Simulation summary

SnGeSi2O8 (Cmmm, orthorhombic) | DFT (PBEsol) | density 5.575 g/cm³ | mean distance to the nearest neighbour 1.830 Å
ZnGeN2 (P3m1, trigonal) | DFT (PBEsol) | density 5.981 g/cm³ | mean distance to the nearest neighbour 1.874 Å | lattice constant a 3.172 Å | lattice constant c 5.289 Å | shortest distance from Zn to another atom 1.962 Å
L10 NiCu (P4/mmm, tetragonal) | DFT (PBEsol) | density 9.403 g/cm³ | mean distance to the nearest neighbour 2.467 Å | lattice constant a 2.467 Å | lattice constant c 3.547 Å | mean distance from the Cu site to its 12 nearest neighbours 2.481 Å
NiNbO4 (P2/c, monoclinic) | r2SCAN meta-GGA | density 5.809 g/cm³ | mean distance to the nearest neighbour 1.888 Å | lattice constant a 4.524 Å | lattice constant b 5.434 Å | lattice constant c 5.028 Å | β of the conventional cell 94.19 °
BaSrHfPbO6 (F-43m, cubic) | DFT (PBEsol) | density 8.006 g/cm³ | mean distance to the nearest neighbour 2.240 Å | lattice constant a 8.369 Å | mean distance from the Pb site to its 6 nearest neighbours 2.136 Å
HfZrSnSe6 (P3m1, trigonal) | DFT (PBE) | density 6.227 g/cm³ | mean distance to the nearest neighbour 2.768 Å | lattice constant a 4.719 Å | lattice constant c 11.92 Å | mean distance from the Se site to its first shell of neighbours 3.149 Å
Ba2TiSnO6 (P4/mmm, tetragonal) | DFT-LDA | density 6.864 g/cm³ | mean distance to the nearest neighbour 2.145 Å | lattice constant a 4.026 Å | lattice constant c 8.017 Å | mean distance from the Ba site to its 12 nearest neighbours 2.843 Å
Ga5InP2As4 (R3, rhombohedral) | DFT (PBEsol) | density 5.050 g/cm³ | mean distance to the nearest neighbour 2.411 Å | lattice constant a 6.904 Å | lattice constant c 19.72 Å | mean distance from the In site to its 4 nearest neighbours 2.572 Å
ZrTa3Si8 (Cm, monoclinic) | DFT (PBEsol) | density 7.888 g/cm³ | mean distance to the nearest neighbour 2.522 Å | lattice constant a 7.150 Å | lattice constant b 7.163 Å | lattice constant c 7.282 Å | β of the conventional cell 104.2 °
PbTi2SiO6 (P4/mmm, tetragonal) | DFT (PBE) | density 5.904 g/cm³ | mean distance to the nearest neighbour 2.102 Å | lattice constant a 3.918 Å | lattice constant c 7.822 Å | mean distance from the Si site to its 12 nearest neighbours 2.729 Å
Pb2Ag2CTe (P-6m2) | DFT (PBEsol) | density 9.221 g/cm³ | mean distance to the nearest neighbour 2.689 Å | lattice constant a 4.371 Å | lattice constant c 8.377 Å | mean distance from the Pb site to its 13 nearest neighbours 3.298 Å
ZrTa2C3 (C2/m, monoclinic), C2/m ordered phase, 44% dissimilar pairs | DFT (PBEsol) | density 11.79 g/cm³ | mean distance to the nearest neighbour 2.233 Å | lattice constant a 16.55 Å | lattice constant b 3.189 Å | lattice constant c 5.535 Å | β of the conventional cell 109.4 °
Hg2SSe (R3m, rhombohedral) | DFT (PBEsol) | density 7.832 g/cm³ | mean distance to the nearest neighbour 2.572 Å | lattice constant a 4.247 Å | lattice constant c 20.86 Å | mean distance from the Hg site to its 4 nearest neighbours 2.604 Å
AlGaO3 (R-3) | DFT (PBE) | density 5.099 g/cm³ | mean distance to the nearest neighbour 1.901 Å | lattice constant a 4.934 Å | lattice constant c 13.41 Å | mean distance from the Al site to its 6 nearest neighbours 1.936 Å
Bi2TiAlO6 (R3, rhombohedral) | r2SCAN meta-GGA | density 8.265 g/cm³ | mean distance to the nearest neighbour 1.993 Å | lattice constant a 5.547 Å | lattice constant c 13.32 Å | mean distance from the Ti site to its 6 nearest neighbours 2.045 Å
In2Se2HI (Pmm2, orthorhombic) | PBE+D3(BJ) | density 6.271 g/cm³ | mean distance to the nearest neighbour 2.511 Å | lattice constant a 3.762 Å | lattice constant b 3.859 Å | lattice constant c 9.401 Å | mean distance from the In site to its first shell of neighbours 2.205 Å
Ag3Sn (I4/mmm, tetragonal) | DFT (PBEsol) | density 10.09 g/cm³ | mean distance to the nearest neighbour 2.937 Å | lattice constant a 4.224 Å | lattice constant c 8.163 Å | mean distance from the Ag site to its 12 nearest neighbours 2.953 Å [observed: Ag3Sn (Pmmn): density 9.83 g/cm³ (aged filings)]
InSi2NbO8 (I-4m2, tetragonal) | DFT (PBEsol) | density 5.101 g/cm³ | mean distance to the nearest neighbour 1.712 Å | lattice constant a 6.531 Å | lattice constant c 5.982 Å | mean distance from the Nb site to its 8 nearest neighbours 2.113 Å
fluorite HfO2 | DFT (PBEsol) | density 10.90 g/cm³ | mean distance to the nearest neighbour 2.184 Å | lattice constant a 5.044 Å | shortest distance from Hf to another atom 2.184 Å [observed: density 10.43 g/cm³ (cubic), a = 5.115 Å (fluorite)]
V4ZrN5 (R-3m, rhombohedral) | DFT (PBEsol) | density 6.674 g/cm³ | mean distance to the nearest neighbour 2.061 Å | lattice constant a 2.960 Å | lattice constant c 35.90 Å | mean distance from the V site to its 6 nearest neighbours 2.055 Å
rock-salt PbTe | DFT (PBEsol) | density 8.319 g/cm³ | mean distance to the nearest neighbour 3.221 Å | lattice constant a 6.442 Å | mean distance from the Pb site to its 6 nearest neighbours 3.221 Å [observed: density 8.219 g/cm³ (NaCl-type), a = 6.461 Å (rock-salt, single crystal, stoichiometric)]
CaPbHf2O6 (P4/mmm, tetragonal) | DFT (PBEsol) | density 8.421 g/cm³ | mean distance to the nearest neighbour 2.212 Å | lattice constant a 4.101 Å | lattice constant c 8.209 Å | mean distance from the Ca site to its 12 nearest neighbours 2.864 Å
KPbAs (P42/mmc, tetragonal) | DFT (PBEsol) | density 5.151 g/cm³ | mean distance to the nearest neighbour 2.963 Å | lattice constant a 5.687 Å | lattice constant c 6.404 Å | mean distance from the K site to its 2 nearest neighbours 2.843 Å
wurtzite BAs | DFT (PBE) | density 5.103 g/cm³ | mean distance to the nearest neighbour 2.080 Å | lattice constant a 3.389 Å | lattice constant c 5.609 Å | mean distance from the As site to its 4 nearest neighbours 2.085 Å [observed: BAs (F-43m): density 5.22 g/cm³]